Within r²SCAN, a Zn atom (bonded to 4 O; 3.72 Å from the defect) at interstitial H (charge +1; as a hydroxyl; nearest metals Zn at 2.3 Å, Ga at 2.4 Å, Zn at 2.8 Å, In at 3.0 Å and Ga at 3.1 Å) in a-InGaZnO4 (remark: such values missed their lab check; a learned potential made the glass; the structure isn't a minimum in HSE06; includes a lasting rearrangement of the glass) is found to have a ⁶⁷Zn NMR quadrupolar coupling parameter C_Q of 22.3 MHz and an asymmetry parameter of the nuclear quadrupole interaction of 0.30.